Simulation summary

We ran ωB97M-V//ωB97X-D3(BJ) on the gas-phase dissociation SnHMe2⁺ → SnMe2⁺ + H (remark: not checked against measurements) and found that its 0 K dissociation energy is 2.95 eV.
When the gas-phase dissociation ZnMe(OtBu)⁺ → Zn(OtBu)⁺ + CH3 is calculated with ωB97M-V//ωB97X-D3(BJ) (remark: not checked against measurements), the 0 K dissociation energy is 2.57 eV.
When the gas-phase dissociation Mo(NtBu)Br2⁺ → MoBr2⁺ + NtBu is calculated with ωB97M-V//ωB97X-D3(BJ) (remark: not checked against measurements), the 0 K dissociation energy is 5.44 eV.
We ran ωB97M-V//ωB97X-D3(BJ) on the gas-phase dissociation SiMe3I⁺ → SiMe2I + CH3⁺ (remark: not checked against measurements) and found that its 0 K dissociation energy is 4.93 eV.
We ran ωB97M-V//ωB97X-D3(BJ) on anion dissociation (CH₂F⁻ → CH₂ + F⁻, gas phase) (remark: not checked against measurements) and found that its 0 K dissociation energy is 2.05 eV.
When the gas-phase dissociation CH3CO⁻ → CH2=C=O + H⁻ (parent molecule: acetyl radical) is calculated with ωB97M-V//ωB97X-D3(BJ) (remark: not checked against measurements), the 0 K dissociation energy is 1.39 eV.
We ran ωB97M-V//ωB97X-D3(BJ) on the CClBr₂ + Br⁺ dissociation channel of the isolated, rearranged CClBr₃⁺ ion (remark: not checked against measurements; the ion is at best metastable) and found that its 0 K dissociation energy is 3.80 eV.
When anion dissociation (SiOBr⁻ → SiBr + O⁻, gas phase) is calculated with ωB97M-V//ωB97X-D3(BJ) (remark: not checked against measurements), the 0 K dissociation energy is 7.42 eV.
When the gas-phase dissociation Co(CO)(NO)(SMe2)⁺ → Co(CO)(SMe2)⁺ + NO is calculated with ωB97M-V//ωB97X-D3(BJ) (remark: not checked against measurements; spin-contaminated), the 0 K dissociation energy is 0.85 eV.
When anion dissociation (SnCl₂I₂⁻ → SnCl₂I + I⁻, gas phase) is calculated with ωB97M-V//ωB97X-D3(BJ) (remark: not checked against measurements), the 0 K dissociation energy is 2.06 eV.
We ran ωB97M-V//ωB97X-D3(BJ) on the gas-phase dissociation Si(NEtMe)(OMe)2⁺ → Si(NEtMe)(OMe) + OCH3⁺ (rearranged) (remark: not checked against measurements) and found that its 0 K dissociation energy is 4.31 eV.
When the gas-phase dissociation Rh(Me-amd)(CO)2⁻ → Rh(Me-amd)(CO)⁻ + CO (Me-amd: N,N'-dimethylacetamidinato) is calculated with ωB97M-V//ωB97X-D3(BJ) (remark: not checked against measurements), the 0 K dissociation energy is 1.23 eV.